DFT results

ωB97M-V//r2SCAN+rVV10 run on amorphous HfO2 surface with an OH density of 6.7 nm⁻², reaction O-H* + TiCl4 → O-TiCl3* + HCl, surface cell area 1.19 nm² (remark: r2SCAN+rVV10 missed its lab check on barriers; one patch of a glass that a learned potential made) finished: energy of the transition state with respect to the separated reactants = -1.34 eV
optB88-vdW//r2SCAN+rVV10 run on clean (110) facet of W, reaction Ru(tmm)(CO)3 → C7H5O3Ru* + H* (by C-H scission; Ru(tmm)(CO)3 = tricarbonyl(trimethylenemethane)ruthenium) at a full inhibitor layer of butylphosphonic acid (bound by BuPO3H2 → PC4H10O3* + ½ H2; 5.4 per nm²), surface cell area 1.48 nm² (remark: not checked against measurements; from a constrained structure, not a true saddle; the inhibitors move aside, over an unknown barrier) finished: energy of the transition state with respect to the separated reactants = 4.75 eV, activation barrier from the adsorbed state = 5.35 eV, change in transition-state energy on inhibition, inhibited minus uninhibited, most favourable site on each surface = 9.34 eV
optB88-vdW//r2SCAN+rVV10 run on amorphous SiO2 surface with an OH density of 4.1 nm⁻², reaction O-H* + MoF6 → O-MoF5* + HF at a full inhibitor layer of acetic acid (bound by AcOH + OH* → C2H3O2* + H2O; 3.4 per nm²), surface cell area 1.45 nm² (remark: not checked against measurements; one patch of a glass that a learned potential made; the slab has a lower form) finished: energy of the transition state with respect to the separated reactants = 1.65 eV, activation barrier from the adsorbed state = 2.08 eV, ΔE_rxn (separated reactants → adsorbed products) = 1.18 eV, overall energy change of reaction from isolated reactants to isolated products = 0.89 eV
r2SCAN+rVV10 run on clean (0001) facet of Ru, reaction [C5H6O2]H* + Ta(NMe2)5 → [C5H6O2]Ta(NMe2)4* + HNMe2 (Ta(NMe2)5 = pentakis(dimethylamido)tantalum) at a full inhibitor layer of acetylacetone (enol) (bound by Hacac → C5H7O2* + ½ H2; 2.5 per nm²), surface cell area 1.57 nm² (remark: not checked against measurements; from a constrained structure, not a true saddle) finished: energy of the transition state with respect to the separated reactants = 0.03 eV, activation barrier from the adsorbed state = 1.10 eV
rev-vdW-DF2//r2SCAN+rVV10 run on amorphous TiO2 surface with an OH density of 4.1 nm⁻², reaction O-[C6H11]* + HfCl4 → O-HfCl3* + [C6H11]Cl at a full inhibitor layer of 3-hexyne (bound by hexyne + H* → C6H11*; 2.7 per nm²), less one molecule per cell,, surface cell area 1.46 nm² (remark: not checked against measurements; from a constrained structure, not a true saddle; one patch of a glass that a learned potential made) finished: energy of the transition state with respect to the separated reactants = 0.17 eV, activation barrier from the adsorbed state = 2.07 eV
rev-vdW-DF2//r2SCAN+rVV10 run on amorphous Al2O3 surface with an OH density of 7.2 nm⁻², reaction O-[C4H12NSi]* + Hf(NMe2)4 → O-Hf(NMe2)3* + [C4H12NSi]NMe2 (Hf(NMe2)4 = tetrakis(dimethylamido)hafnium) at a full inhibitor layer of bis(dimethylamino)dimethylsilane (bound by SiMe2(NMe2)2 + H* → SiC4H12N* + C2H7N; 1.8 per nm²), less one molecule per cell,, surface cell area 1.11 nm² (remark: not checked against measurements; from a constrained structure, not a true saddle; one patch of a glass that a learned potential made; the slab has a lower form) finished: energy of the transition state with respect to the separated reactants = 0.42 eV
r2SCAN+rVV10 run on bare TiN(100), reaction RuO4 → RuO3* + O* at a full inhibitor layer of N,N-dimethylaniline (bound by PhNMe2 → C8H10N* + ½ H2; 2.2 per nm²), less one molecule per cell,, 1.78 nm² cell (remark: not checked against measurements; from a constrained structure, not a true saddle; its electronic state is in doubt) finished: energy of the transition state with respect to the separated reactants = -8.55 eV, change in transition-state energy on inhibition, inhibited minus uninhibited, most favourable site on each surface = -1.57 eV
optB88-vdW//r2SCAN+rVV10 run on amorphous Si3N4 with 4.3 NH2 and 4.3 NH per nm², reaction [C7H5O2]* + MoO2Cl2 → Cl* + [C7H5O2]MoO2Cl at a full inhibitor layer of benzoic acid (bound by PhCOOH + NH2* → C7H5O2* + NH3; 4.3 per nm²), less one molecule per cell,, 1.16 nm² cell (remark: not checked against measurements; from a constrained structure, not a true saddle; its edge-sharing tetrahedra may be unusually reactive; one patch of a glass that a learned potential made; the slab has a lower form; the true top may be higher) finished: energy of the transition state with respect to the separated reactants = 0.77 eV, activation barrier from the adsorbed state = 1.54 eV
PBE0-D3(BJ) on r2SCAN+rVV10 geometries run on methylated silica glass (SiCOH) with three Si atoms for every two methyl groups (simulation cell Si27C18O45H54), reaction Si-CH3 + H2S → Si-SH + CH4 of one molecule with one Si-CH3 bond, at one 1.84 Å Si–C linkage selected for a low-energy final state, target Si bonded to 3 O and 1 C, leaving C to 3 H and 1 Si, with Si–C–X angles of 110°, 111° and 111° (remark: barely checked against measurements; the glass is a bond-switching model; probably about 0.2 eV too low, to judge by coupled cluster on molecules) finished: TS energy (relative to the isolated molecule and bare glass) = 2.56 eV, activation energy relative to the molecule's lowest-energy state next to the bond = 2.96 eV
r2SCAN+rVV10 run on amorphous WO3 with 4.1 OH per nm² (a model of tungsten's native oxide), reaction O-[C4H13NSi]* + MoO2Cl2 → O-MoOCl2(O[C4H13NSi])* at a full inhibitor layer of bis(dimethylamino)dimethylsilane (bound by SiMe2(NMe2)2 + 2 H* → SiC4H13N* + C2H7N; 2.0 per nm²), less one molecule per cell,, 1.46 nm² cell (remark: not checked against measurements; one patch of a glass that a learned potential made) finished: energy of the transition state with respect to the separated reactants = 0.43 eV, activation barrier from the adsorbed state = 1.86 eV, ΔE_rxn (separated reactants → adsorbed products) = -0.31 eV
optB88-vdW//r2SCAN+rVV10 run on clean (110) facet of Mo, reaction [C5H7O2]* + MoO2Br2 → Br* + [C5H7O2]MoO2Br* at a full inhibitor layer of acetylacetone (enol) (bound by Hacac → C5H7O2* + ½ H2; 3.3 per nm²), surface cell area 1.54 nm² (remark: not checked against measurements; from a constrained structure, not a true saddle; the true top may be higher) finished: energy of the transition state with respect to the separated reactants = 0.41 eV
r2SCAN on r2SCAN+rVV10 geometries run on hydrogenated amorphous silicon carbonitride (SiCN:H) with 39% H (modelled as Si36N22C28H54), reaction Si-N + H2 → Si-H + H-N of one molecule with one Si-N bond, mean over 3 typical bonds (remark: barely checked against measurements; the glass is a bond-switching model; probably about 0.2 eV too low, to judge by coupled cluster on molecules; at some sites a higher saddle may lie on the way) finished: TS energy (relative to the isolated molecule and bare glass) = 2.47 eV, activation energy relative to the molecule's lowest-energy state next to the bond = 2.45 eV